When Co$_2$Pt (C2/m) (moments aligned ferromagnetically) is calculated with PBEsol, the calculated E$_{gap}$ is 0.00 eV.

When Ti2CoNiSi4 (Pm) is calculated with optPBE-vdW, the calculated E$_{gap}$ is 0.00 eV.